First-principles data

When a Fe(Al) center in 2H-copper(I) aluminate (1 in 8) is calculated with DFT (PBEsol), the net spin moment of the cell is 5 μB and the largest spin moment on one atom is 3.822 μB.
We ran DFT (PBEsol) on a Ni(Rh) center in rhombohedral indium rhodium fluoride (InRhF6) (space group R-3, rhombohedral) (1 in 4) (remark: doubtful: the moment doesn't fit the electron count, so bands are partly filled on this k-mesh) and found that its net spin moment of the cell is 1.965 μB and its largest spin moment on one atom is 1.843 μB.
When a Ge(Nb) center in cation-ordered rock-salt trilithium niobate (1 in 4) is calculated with DFT (PBEsol), the net spin moment of the cell is 0.999 μB and the largest spin moment on one atom is 0.185 μB.
We ran SCAN+rVV10 on a neutral V(Br) center (site 1 of 2) in orthorhombic WCl2Br2 (space group Immm, orthorhombic) (30-atom cell) (remark: doubtful) and found that its net spin moment of the cell is 0.043 μB and its largest spin moment on one atom is 0.060 μB.
We ran r2SCAN+rVV10 on a neutral V(Mg) center in cubic magnesium aluminum niobium oxide (Mg4AlNbO8) (space group F-43m, cubic) (56-atom cell) and found that its net spin moment of the cell is 2 μB and its largest spin moment on one atom is 0.482 μB.
We ran DFT (r2SCAN) on a neutral Y interstitial in Y3AlO6 (space group R-3) (40-atom cell) and found that its net spin moment of the cell is 1 μB and its largest spin moment on one atom is 0.079 μB.
When a Ta(W) center in monoclinic cupric tungstate (space group P21/c, monoclinic) (1 in 4) is calculated with r2SCAN+D3(BJ) (remark: not the ground state), the net spin moment of the cell is 4.996 μB and the largest spin moment on one atom is 0.943 μB.
We ran DFT (PBEsol) on a neutral V(F) center (next to 1 Li, 1 Na and 2 Y) in orthorhombic sodium lithium yttrium fluoride (NaLiY2F8) (space group Cmcm, orthorhombic) (24-atom cell) and found that its net spin moment of the cell is 1 μB and its largest spin moment on one atom is 0.080 μB.
When an Ir(Ge) center (site 1 of 2) in orthorhombic germanium disulphide (space group Fdd2, orthorhombic) (16.7% Ir) is calculated with r2SCAN+D3(BJ), the net spin moment of the cell is 1 μB and the largest spin moment on one atom is 0.385 μB.
We ran DFT (PBEsol) on a neutral V(Sn) center in rhombohedral cadmium zinc tin oxide (CdZn3Sn2O8) (space group R-3m, rhombohedral) (28-atom cell) and found that its net spin moment of the cell is 4 μB and its largest spin moment on one atom is 0.702 μB.
When a neutral V(O) center in tetragonal ReOCl4 (space group I4, tetragonal) (30-atom cell) is calculated with rVV10 (remark: doubtful: the moment doesn't fit the electron count, so bands are partly filled on this k-mesh), the net spin moment of the cell is 2.778 μB and the largest spin moment on one atom is 0.437 μB.
We ran DFT (r2SCAN) on a neutral V(O) center (site 1 of 3) in betaII-dilithium manganese silicate (32-atom cell) and found that its net spin moment of the cell is 20 μB and its largest spin moment on one atom is 4.213 μB.